DFT results

We ran PBEsol at r²SCAN's lattice on carbon substituting for oxygen complexed with carbon substituting for oxygen (CO–CO) in monoclinic gallium sesquioxide (charge +2, at a 3-fold site of O, C1 symmetry) and found that its bond length C-C (at the defect) is 1.258 Å. When a carbon-on-silicon antisite defect complexed with a carbon self-interstitial (C_Si–Cᵢ) in 4H-carborundum (4H polytype, charge +2, Cs symmetry) is calculated with RPBE at r²SCAN's lattice, the bond length C-C (the shortest at the defect) is 1.409 Å. We ran RPBE at r²SCAN's lattice on carbon substituting for aluminum complexed with carbon substituting for oxygen (CAl–CO) in α-aluminum(III) oxide (R3̄c, rhombohedral) (charge -3, C1 symmetry) and found that its bond length C-C (at the defect) is 1.262 Å. When a C atom (in C10H10Co2O4; bonded to C and 2 Co, and to 3 Rh of the surface) of reacted dicobalt hexacarbonyl tert-butylacetylene (split into C10H10Co2O4 (on Rh) and 2 × CO (on Rh)) on bare Rh(111) (coverage 1.01 per nm²) is calculated with r²SCAN+rVV10 (remark: other products may be lower), the bond length C-C is 1.38 Å, the shortest bond length C-Co is 2.09 Å, the longest bond length C-Co is 2.24 Å, the shortest bond length C-Rh (to the surface) is 1.96 Å, the longest bond length C-Rh (to the surface) is 2.16 Å and the height above the adsorbate-free surface's top heavy atom is 1.4 Å. We ran r²SCAN+rVV10 on a C atom (in C10H8Co; bonded to 2 C and Co, and to 2 Ru of the surface; one of 2 alike) of reacted CoCp2 (split into C10H8Co (on Ru) and 2 × H (on Ru)) on clean RuAl(110) slab (coverage 1.00 per nm²) (remark: other products may be lower) and found that its bond length C-C is 1.47 Å, its bond length C-Co is 2.17 Å, its shortest bond length C-Ru (to the surface) is 2.09 Å, its longest bond length C-Ru (to the surface) is 2.33 Å and its height above the adsorbate-free surface's top heavy atom is 1.9 Å. We ran HSE06 at r²SCAN's lattice on C on N's site next to C on Si's site in beta-Si3N4 (P63/m) (charge -1, Cs symmetry) (remark: further local modes may be missing) and found that its bond length C-C (at the defect) is 1.368 Å. When a C atom (bonded to 2 C and N) of intact adsorbed aniline on bare Ge(100), with buckled dimers (p(2×2)) (coverage 0.78 per nm²) is calculated with r²SCAN+rVV10, the bond length C-C is 1.39 Å, the bond length C-N is 1.44 Å and the height above the adsorbate-free surface's top heavy atom is 1.6 Å. We ran HSE06 at r²SCAN's lattice on carbon substituting for oxygen complexed with carbon substituting for oxygen (CO–CO) in baddeleyite-type hafnium(IV) oxide (charge -1, at a 4-fold site of O and a 3-fold site of O, C1 symmetry) and found that its bond length C-C (at the defect) is 1.471 Å. When carbon substituting for oxygen complexed with carbon substituting for silicon (CO–CSi) in alpha-quartz silicon(IV) oxide (P3₂21, trigonal) (charge 0, C1 symmetry) is calculated with HSE06 at r²SCAN's lattice, the bond length C-C (at the defect) is 1.355 Å and the mean distance from C to 2 O neighbours (for the defect's C nearest to O) is 1.327 Å. When a C atom (in C14H17Ru; bonded to C and Ru, and to 3 Ir of the surface) of reacted Ru(EtCp)2 (split into C14H17Ru (on Ir) and H (on Ir)) on bare Ir(111) (coverage 0.98 per nm²) is calculated with r²SCAN+rVV10 (remark: other products may be lower), the bond length C-C is 1.44 Å, the bond length C-Ru is 2.00 Å, the shortest bond length C-Ir (to the surface) is 2.02 Å, the longest bond length C-Ir (to the surface) is 2.34 Å and the height above the adsorbate-free surface's top heavy atom is 1.6 Å. When carbon substituting for oxygen complexed with carbon substituting for oxygen (CO–CO) in ordered Hf₀.₅Zr₀.₅O₂ (Pc, monoclinic) (polar orthorhombic phase, Hf and Zr in alternate (001) planes, charge 0, at a 4-fold site of O, C1 symmetry) is calculated with RPBE at r²SCAN's lattice, the bond length C-C (at the defect) is 1.372 Å. We ran RPBE at r²SCAN's lattice on carbon substituting for oxygen complexed with carbon substituting for oxygen (CO–CO) in monoclinic zirconium(IV) oxide (P2₁/c, monoclinic) (charge +4, at a 3-fold site of O, C1 symmetry) and found that its bond length C-C (at the defect) is 1.347 Å. We ran RPBE at r²SCAN's lattice on substitutional arsenic complexed with a carbon self-interstitial (As_C–Cᵢ) in cubic diamond (carbon) (charge 0, Cs symmetry) (remark: the defect's name may not fit its relaxed structure; the defect has a further local mode, which wasn't calculated) and found that its bond length C-C (the shortest at the defect) is 1.332 Å.